Calculated properties

r2SCAN meta-GGA gives Ba<sub>10</sub>TiRu<sub>4</sub>O<sub>20</sub> (Fmm2) a C<sub>11</sub> of 212 GPa, a C<sub>12</sub> of 71.9 GPa, a C<sub>13</sub> of 68.7 GPa, a C<sub>22</sub> of 189 GPa, a C<sub>23</sub> of 71.8 GPa and a C<sub>33</sub> of 208 GPa.
r2SCAN+rVV10 gives C9H13N4NdO9 (P-1) a Nd 5d electron count per atom (filled states) of 1.1, a neodymium 5d band centre (filled states only, valence band top at zero) of -4.34 eV, a C 2p electron count per atom (filled states) of 2.6, a carbon 2p band centre (filled states only, valence band top at zero) of -5.08 eV, an O 2p electron count per atom (filled states) of 4.9 and an oxygen 2p band centre (filled states only, valence band top at zero) of -3.90 eV.
HSE06 hybrid DFT gives C<sub>14</sub>H<sub>14</sub>CdN<sub>4</sub>O<sub>4</sub> (Iba2) a theoretical minimum direct band gap of 3.92 eV and a theoretical band gap with SOC of 3.90 eV.
r2SCAN meta-GGA predicts that Zr<sub>6</sub>FePd<sub>2</sub> (P-62m) has an atomic volume of 19.6 Å3/atom.
r2SCAN meta-GGA predicts that Sr<sub>2</sub>Ag<sub>4</sub>Sn<sub>3</sub>Bi (P-4m2) has a density of states at the Fermi energy of 0.40 per eV per atom.
r2SCAN with spin–orbit coupling gives FrK<sub>2</sub>As (Fm-3m) a spin splitting of the valence band of 0.00 meV, a valence-band spin-splitting strength α<sub>v</sub> of 0.00 eV Å, a conduction-band spin splitting Δ<sub>c</sub> of 0.00 meV and a conduction-band spin-splitting coefficient α of 0.00 eV Å.
r2SCAN meta-GGA gives Ca<sub>3</sub>Pt<sub>2</sub>In<sub>3</sub> (P-62m) a Pt 5d electron count per atom (filled states) of 9.4, a mean energy of the filled platinum 5d states measured from the Fermi level of -2.94 eV, an In 5s electron count per atom (filled states) of 1.4, a mean energy of the filled indium 5s states measured from the Fermi level of -5.40 eV, an In 5p electron count per atom (filled states) of 2.4 and a mean energy of the filled indium 5p states measured from the Fermi level of -2.25 eV.
r2SCAN meta-GGA predicts that Sc5Co2Rh (I4/mcm) has a heat of formation of -0.38 eV/atom.